Calculated properties

When the Si–C bond-breaking reaction of Si(CH₂SiH₃)(OH)₂-CH₂SiH₃ (a cluster modeling SiC or SiCO) with OH⁻ in water (3 further explicit waters, etchant at 1 mol/L, associative path) is calculated with ωB97M-V/C-PCM//B3LYP-D4 (remark: this method missed its lab check; the change with temperature is unreliable), the log10 of the Eyring rate per bond in s⁻¹ (80 °C, 1 mol/L of etchant) is -2.3.
When the aqueous cleavage of the Si-O bond of Si(OH)2-O in the ring Si(OH)2O(SiH2O) (a cluster model of strained SiO2) by HF with H3O⁺ (3 further explicit waters, etchant at 1 mol/L, its parts already together, associative path) is calculated with LC-ωPBE-D3(BJ)/SMD//B3LYP-D4 (remark: this method missed its lab check; the change with temperature is unreliable), the log10 of the Eyring rate per bond in s⁻¹ (80 °C, 1 mol/L of preassociated etchant) is 5.6.
We ran DLPNO-CCSD(T)/CBS//B3LYP-D4 plus ωB97M-V/SMD solvation on HF-induced Si–Si bond scission in the silicon model cluster SiH₂(OH)–SiF₃ in the aqueous phase (3 further explicit waters, etchant at 1 mol/L, associative path) (remark: this method missed its lab check; the change with temperature is unreliable) and found that its log10 of the Eyring rate per bond in s⁻¹ (80 °C, 1 mol/L of etchant) is 4.0.
We ran LC-ωPBE-D3(BJ)/SMD//B3LYP-D4 on the oxidative attack of H₂O₂ on the Ga–As bond of the Ga(OH)₂(H₂O)–AsH₂ cluster model of GaAs in water (4 further explicit waters, etchant at 1 mol/L, multistep oxidation) (remark: this method missed its lab check; the change with temperature is unreliable; the metal has fewer neighbors than in many solids, so may react far more easily than its film; the metal may hold too few waters; ωB97M-V's barriers on metals are below measured ones) and found that its log10 of the Eyring rate per bond in s⁻¹ (80 °C, 1 mol/L of etchant) is -6.7.
When the aqueous YCl₂(H₂O)-OY(OH)₂(H₂O) + H₂O₂ reaction (Y–O cleaved, etchant O–O bond preserved, Y₂O₃ cluster model) (3 further explicit waters, etchant at 1 mol/L, a path on which the metal first binds the new group) is calculated with PBE0-D3(BJ)/SMD//B3LYP-D4 (remark: this method missed its lab check; the change with temperature is unreliable; the metal has fewer neighbors than in many solids, so may react far more easily than its film; the metal may hold too few waters; ωB97M-V's barriers on metals are below measured ones; forms with a further bridge, which can be much lower, were left out), the log10 of the Eyring rate per bond in s⁻¹ (80 °C, 1 mol/L of etchant) is 7.9.
When the oxidative attack of H₂O₂ on the Si–Si bond of SiH₂(OH)–SiH₂F (a cluster representing silicon) in water (3 further explicit waters, etchant at 1 mol/L, multistep oxidation) is calculated with ωB97M-V/C-PCM//B3LYP-D4 (remark: this method missed its lab check; the change with temperature is unreliable), the log10 of the Eyring rate per bond in s⁻¹ (80 °C, 1 mol/L of etchant) is 0.6.
When the reaction in which peracetic acid oxidizes the Ge–Si bond of the SiGe model cluster GeF₃–SiH₃ in water (3 further explicit waters, etchant at 1 mol/L, multistep oxidation) is calculated with PBE0-D3(BJ)/SMD//B3LYP-D4 (remark: this method missed its lab check; the change with temperature is unreliable; ωB97M-V's barriers for Ge and SiGe are far above those from measured etch rates), the log10 of the Eyring rate per bond in s⁻¹ (80 °C, 1 mol/L of etchant) is 4.9.
When the oxidation of the Si–Si bond in the silicon cluster model Si(SiH₃)(OH)F-SiH₃ by HO₂⁻ in aqueous solution (3 further explicit waters, etchant at 1 mol/L, multistep oxidation) is calculated with PBE0-D3(BJ)/SMD//B3LYP-D4 (remark: this method missed its lab check; the change with temperature is unreliable), the log10 of the Eyring rate per bond in s⁻¹ (80 °C, 1 mol/L of etchant) is 6.2.
We ran LC-ωPBE-D3(BJ)/SMD//B3LYP-D4 on NH₄⁺-assisted Ge–O cleavage by aqueous HF₂⁻ in the Ge(OH)₃-OGe(OH)₃ model of GeO₂ (3 further explicit waters, etchant at 1 mol/L, its parts already together, associative path) (remark: this method missed its lab check; the change with temperature is unreliable) and found that its log10 of the Eyring rate per bond in s⁻¹ (80 °C, 1 mol/L of preassociated etchant) is 7.0.
When the aqueous cleavage of the B-N bond of B(NH2)(OH)-NHB(NH2)2 (a cluster model of boron nitride) by OH⁻ (3 further explicit waters, etchant at 1 mol/L, associative path) is calculated with ωB97M-V/C-PCM//B3LYP-D4 (remark: this method missed its lab check; the change with temperature is unreliable), the log10 of the Eyring rate per bond in s⁻¹ (80 °C, 1 mol/L of etchant) is -1.5.
We ran ωB97M-V/C-PCM//B3LYP-D4 on Si-N bond breaking by HF(aq) plus H₃O⁺(aq) in SiBN modeled as a Si(NH₂)₃-NHBH₂ cluster (3 further explicit waters, etchant at 1 mol/L, its parts already together, associative path) (remark: this method missed its lab check; the change with temperature is unreliable; probably overstates the barrier, as another protonated group would leave first; ωB97M-V's Si-N barriers are far below those from measured etch rates) and found that its log10 of the Eyring rate per bond in s⁻¹ (80 °C, 1 mol/L of preassociated etchant) is -6.5.
When borosilicate glass Si-O scission by OH⁻ (aqueous, cluster model Si(OH)₃-OB(OH)₂) (3 further explicit waters, etchant at 1 mol/L, associative path) is calculated with DLPNO-CCSD(T)/CBS//B3LYP-D4 plus ωB97M-V/SMD solvation (remark: this method missed its lab check; the change with temperature is unreliable), the log10 of the Eyring rate per bond in s⁻¹ (80 °C, 1 mol/L of etchant) is 3.9.
We ran r2SCAN-D4/SMD//B3LYP-D4 on aqueous Si-N scission with HF as the etching species (Si(NH₂)₃-NHBH₂ cluster for SiBN) (3 further explicit waters, etchant at 1 mol/L, associative path) (remark: this method missed its lab check; the change with temperature is unreliable; probably overstates the barrier, as another protonated group would leave first; ωB97M-V's Si-N barriers are far below those from measured etch rates) and found that its log10 of the Eyring rate per bond in s⁻¹ (80 °C, 1 mol/L of etchant) is -0.1.
We ran PBE0-D3(BJ)/SMD//B3LYP-D4 on the aqueous cleavage of the Si-H bond of Si(SiH3)(NH2)(OH)-H (a cluster model of silicon with nitrogen) by HF (3 further explicit waters, etchant at 1 mol/L, associative path) (remark: this method missed its lab check; the change with temperature is unreliable; probably overstates the barrier, as another protonated group would leave first) and found that its log10 of the Eyring rate per bond in s⁻¹ (80 °C, 1 mol/L of etchant) is -0.7.
When the aqueous oxidation of the Si-Si bond of SiH2(OH)-SiH2CH3 (a cluster model of carbon-doped silicon) by HO2⁻ (3 further explicit waters, etchant at 1 mol/L, multistep oxidation) is calculated with DLPNO-CCSD(T)/CBS//B3LYP-D4 plus ωB97M-V/SMD solvation (remark: this method missed its lab check; the change with temperature is unreliable), the log10 of the Eyring rate per bond in s⁻¹ (80 °C, 1 mol/L of etchant) is 7.8.
When OH⁻ attack on a Si(OH)F₂-OSiH₃ cluster representing SiO₂ with Si–O bond rupture in aqueous medium (3 further explicit waters, etchant at 1 mol/L, associative path) is calculated with r2SCAN-D4/SMD//B3LYP-D4 (remark: this method missed its lab check; the change with temperature is unreliable), the log10 of the Eyring rate per bond in s⁻¹ (80 °C, 1 mol/L of etchant) is 5.0.